crystal & space group & case & method & remark & ionization potential [eV] \\
\hline
TiSiO4 & Cmmm & (010) surface, 9.4 Å film & DFT-PBEsol & - & 7.4 \\
(110)-oriented zinc-blende BeO surface & - & 8.1-Å-thick slab & DFT-HSE06 & - & 8.4 \\
(100)-oriented RbLiZnO$_{2}$ surface & C2/m & 14.3-Å-thick slab & r2SCAN+D4 & - & 2.8 \\
H3OBr & R3m & sheet, 2 layers & r2SCAN+rVV10 & doubtful & 8.0 \\
ScSbSe$_{2}$Te & - & isolated sheet & HSE12s & doubtful & 5.2 \\
SrRbCl2Br & P4/mbm & (101) face, 7.0 Å thick film & DFT-PBEsol & doubtful: the cells may differ in a second way, such as a distortion that only some of them made, so their differences needn't come from the stated change & 5.9 \\
(010)-oriented ZnTiO$_{3}$ surface & Cmc2$_{1}$ & 20.5-Å-thick slab & DFT-HSE06 & - & 7.1 \\
Na$_{2}$HfI$_{6}$ & R-3 & isolated sheet, 2-layer & HSE06+D3 & - & 7.2 \\
(010)-oriented BaS$_{2}$ surface & C2/c & 9.4-Å-thick slab & DFT-PBEsol & - & 4.4 \\
CaFAt & - & Sb replacing Ca (Sb$_\text{Ca}$) in a sheet, on 1 of 8 sublattice sites & DFT-HSE06 & doubtful & 5.3 \\
(110)-oriented Ga$_{2}$PBi surface & I-42d & 10.4-Å-thick slab & HISS & - & 5.1 \\
(010)-oriented CsSnF$_{2}$Br surface & Cm & 10.7-Å-thick slab & DFT (LDA) & - & 5.9 \\
(11-20)-oriented LiO surface & P-6m2 & 9.3-Å-thick slab & DFT-PBEsol & - & 3.8 \\
(110)-oriented HgZnSSe surface & P222$_{1}$ & 16.3-Å-thick slab & HISS & - & 6.4 \\
(001)-oriented SnGe$_{2}$ surface & Imma & H-terminated 12.0 Å slab & DFT-r2SCAN & - & 4.3 \\
(100)-oriented InGa$_{4}$P$_{4}$Sb surface & Imm2 & 4.0-Å-thick slab & DFT-HSE06 & - & 5.9 \\
(11-20)-oriented Na$_{2}$Li$_{2}$CaBi$_{2}$ surface & R-3m & 9.9-Å-thick slab & HSE12 & - & 4.0 \\
BeZnS$_{2}$ & - & thin (010)-oriented layer, approximately 12 Å in thickness, {10-10}-oriented in the parent hexagonal frame, selenium in place of the outermost sulfur & MS-PBEl & - & 5.7 \\
MgI2 & R-3m & sheet, 2 layers & HISS & - & 7.4 \\
(010)-oriented BaSrCrO$_{4}$ surface & P2$_{1}$/m & 14.4-Å-thick slab & DFT-PBEsol & - & 3.0 \\
MoO$_{2}$ & - & thin (111)-oriented layer, with a thickness of about 8 Å & DFT-r2SCAN & - & 5.3 \\
(110)-oriented Ca$_{2}$Ge$_{3}$O$_{8}$ surface & C2/m & 5.1-Å-thick slab & HISS & - & 8.7 \\
(110)-oriented TiS surface & I4$_{1}$md & 11.3-Å-thick slab & DFT-r2SCAN & - & 3.2 \\
(010)-oriented Mg$_{2}$CdZnSe$_{4}$ surface & Cm & 10.4-Å-thick slab & DFT-r2SCAN & - & 6.3 \\